r2SCAN ΔSCF on r2SCAN+rVV10 geometries gives a surface Ge atom (bonded to 3 Ge, and to Ti of the adsorbate; 0.3 Å below the adsorbate-free surface's top heavy atom) beside intact adsorbed Ti(NMe2)4 on clean (100) surface of germanium with p(2×2) ordering of buckled dimers (adsorption density 0.78 nm⁻²) (remark: its lab check passed, but had no case like this; a 3p hole stands in for the 3d one) a BE(Ge 3d5/2) relative to E_vac of the surface prior to adsorption (single-line experimental calibration) of 33.22 eV, a ΔBE(Ge 3d5/2) vs. the substrate peak of -0.58 eV, an initial-state Ge 3d5/2 chemical shift referenced to the substrate signal of -0.53 eV and a final-state contribution to the Ge 3d5/2 core-level shift relative to the substrate peak of -0.05 eV. rev-vdW-DF2 gives the reaction CH2OH* → CHOH* + H* on Al-terminated NiAl(100) (remark: not checked against measurements) a ΔE_rxn (species adsorbed separately) of 0.27 eV.